Simulation summary

formula & symmetry & system & functional & remark & net spin moment [Bohr magnetons per atom] \\
\hline
MnFe$_2$Co$_4$Pt$_2$ & P3m1 & - & rev-vdW-DF2 & - & 1.54 \\
Cu$_2$ZnVS$_4$ & I$\bar{4}$ & - & HSE06 & - & 0.12 \\
Cd$_2$V$_3$O$_8$ & C2/m & - & PBEsol & - & 0.23 \\
Nb$_6$Fe$_7$ mu phase & - & - & MS-B86bl & - & 0.81 \\
Y$_2$Mn$_3$FeSi$_4$ & P$\bar{4}$m2 & - & PBEsol & - & 0.60 \\
Fe$_3$Ir$_2$Ni$_5$ & P3m1 & +3% uniaxial strain along [0001], other dimensions held & PBEsol & - & 1.06 \\
Ni$_7$Si & P$\bar{6}$m2 & - & r²SCAN & - & 0.46 \\
TlNiAlF$_6$ & P312 & - & WC & - & 0.22 \\
CsCoBr$_3$ & Pm$\bar{3}$m & - & HSE12 & not the ground state & 0.60 \\
manganese aluminum boride MAB phase & Cmmm & -1.2% biaxial strain in the (100) plane & optPBE-vdW & - & 0.10 \\
Cr$_5$NiTe$_8$ & P2/m & - & r²SCAN & - & 1.17 \\
CoAs2O6 & P-31m & - & r2SCAN+SOC & - & 0.33 \\
Gd$_2$CN$_2$O$_2$ & P$\bar{3}$m1 & - & vdW-DF2 & - & 2.00 \\
GdTe2 & P4/nmm & - & PBEsol & - & 2.31 \\
Zr$_2$PdMn$_3$Al$_2$ & P3m1 & -1.6% biaxial strain in the (10-10) plane & PBEsol & - & 0.87 \\
CoPtNi$_2$ & P4/mmm & - & rSCAN & - & 1.01 \\
SrCr$_2$O$_5$ & P2$_1$/m & on the lattice of SrV2O5 & HSE06 & doubtful & 0.00 \\
CsNaLiNiO$_2$ & I$\bar{4}$m2 & - & PBEsol & - & 0.17 \\
Fe2CrMn & Fm-3m & - & WC & doubtful & 1.29 \\
cubic BaVO$_3$ & - & - & SCAN & doubtful & 0.20 \\
CaMnAs & P4/nmm & at 4.5 GPa & HSE06 & - & 1.33 \\
CoNi$_2$Cu$_3$Al$_6$ & Pm & +4.5% biaxial strain in the (001) plane, other dimensions held & HSE06 & - & 0.09 \\
RuNi$_5$Cu$_2$ & P$\bar{6}$m2 & - & GAM & - & 0.49 \\
neptunium monotelluride (NpTe) & Fm$\bar{3}$m & - & PBEsol & - & 2.24 \\